Simulation summary

Task: estimate the transition-state theory on r²SCAN+rVV10 with RPBE's prefactor result for an isolated Rh adatom at the A-type step (square microfacet) of Ni(111) (remark: this method missed its lab check on barriers; the prefactor is assumed, and may be tenfold off).
Answer: rate per path of descending the step by exchange (25 °C) 1.2e+10 s⁻¹ and rate per path of descending the step by exchange (100 °C) 3.3e+10 s⁻¹

Task: estimate the transition-state theory on PBEsol with r²SCAN+rVV10's prefactor result for a single Ag adatom at an A step (with a square microfacet) of Zn(0001) (remark: the same calculation in r2SCAN+rVV10 missed its lab check on barriers; the prefactor is assumed, and may be tenfold off; only a scale, as the barrier is under 3 kT).
Answer: rate per path of descending the step by exchange (25 °C) 8.3e+11 s⁻¹, rate per path of descending the step by exchange (100 °C) 9.2e+11 s⁻¹, rate per path of descending the step by exchange (250 °C) 1e+12 s⁻¹ and rate per path of descending the step by exchange (400 °C) 1.1e+12 s⁻¹

Task: estimate the transition-state theory on PBEsol with r²SCAN+rVV10's prefactor result for a single Co adatom at a B step (with a triangular microfacet) of Ag(111) (remark: the same calculation in r2SCAN+rVV10 missed its lab check on barriers; the prefactor is assumed, and may be tenfold off; only a scale, as the barrier is under 3 kT).
Answer: rate per path of descending the step by exchange (100 °C) 1.5e+11 s⁻¹, rate per path of descending the step by exchange (250 °C) 3.2e+11 s⁻¹ and rate per path of descending the step by exchange (400 °C) 4.8e+11 s⁻¹

Q: What does transition-state theory on RPBE with r²SCAN+rVV10's prefactor give for an individual Hf adatom at the Cu(111) B-step with triangular microfacets (remark: the same calculation in r2SCAN+rVV10 missed its lab check on barriers; the adatom is metastable, as it's lower once it enters or rearranges the surface; the prefactor is assumed, and may be tenfold off; only a scale, as the barrier is under 3 kT)?
A: The rate per path of descending the step by exchange (25 °C) is 2.7e+11 s⁻¹, the rate per path of descending the step by exchange (100 °C) is 3.9e+11 s⁻¹, the rate per path of descending the step by exchange (250 °C) is 5.8e+11 s⁻¹ and the rate per path of descending the step by exchange (400 °C) is 7.3e+11 s⁻¹.